DFT results

We ran r2SCAN on Ho4Ni10Ga21 (space group No. 12) and found that its ΔH_f is -0.5 eV atom⁻¹.
We ran r2SCAN on Sc2Rh3Sn (space group P-3m1) and found that its ΔH_f is -1.0 eV atom⁻¹.
We ran r2SCAN on TiVCr (space group Cmcm) and found that its ΔH_f is 0.1 eV atom⁻¹.
When Zr2Ni3PtSi4 (space group No. 115) is calculated with r2SCAN, the ΔH_f is -0.9 eV atom⁻¹.
When BaCr10S16 (space group No. 2) is calculated with r2SCAN, the ΔH_f is -1.2 eV atom⁻¹.
When TlMgF5 (space group No. 15) is calculated with r2SCAN, the ΔH_f is -2.8 eV atom⁻¹.
We ran r2SCAN on W2Mn5AlB2 (space group No. 127) and found that its ΔH_f is -0.2 eV atom⁻¹.
We ran r2SCAN on MgFeRh4Al2 (space group P4/mmm) and found that its ΔH_f is -0.8 eV atom⁻¹.
We ran r2SCAN on TaV4Al3 (space group No. 47) and found that its ΔH_f is -0.2 eV atom⁻¹.
When Fe7P4 (space group No. 187) is calculated with r2SCAN, the ΔH_f is -0.2 eV atom⁻¹.
We ran r2SCAN on TiRh4Zn3 (space group No. 139) and found that its ΔH_f is -0.7 eV atom⁻¹.
We ran r2SCAN on NaMg4V3O12 (space group No. 122) and found that its ΔH_f is -2.8 eV atom⁻¹.
When Ba3Pd7Al2 (space group R-3m) is calculated with r2SCAN, the ΔH_f is -0.7 eV atom⁻¹.
When Ni2PtUO8 (space group No. 65) is calculated with r²SCAN+U, the ΔH_f is -1.6 eV atom⁻¹.
We ran r²SCAN+rVV10 on IrSe2Br12 (space group No. 12) and found that its ΔH_f is -0.2 eV atom⁻¹.
We ran r2SCAN on SrReO4Cl (space group No. 12) and found that its ΔH_f is -2.3 eV atom⁻¹.